First-principles data

1. Sc2Os (I4/mmm): r²SCAN formation energy -0.44 eV per atom
2. H7Si14C14O3 (R-3): HSE06 calculated band gap 4.17 eV
3. YScSb (P4/nmm): r²SCAN formation energy -1.01 eV per atom
4. ordered W0.6Mo0.4O3 (P2_1/m): r2SCAN+rVV10 volume 12.3 Å³ per atom